When benzaldehyde adsorbed on bare Mo(110) surface (1.12 nm² cell) is calculated with r2SCAN+rVV10, the shortest O–Mo distance between the molecule and the surface (O in the molecule, Mo in the surface) is 1.98 Å, the shortest C–Mo distance between the molecule and the surface (C in the molecule, Mo in the surface) is 2.17 Å, the percentage elongation of the most stretched O-C bond of the adsorbate is 12 % and the Bader net charge of the adsorbate is -1.69 e.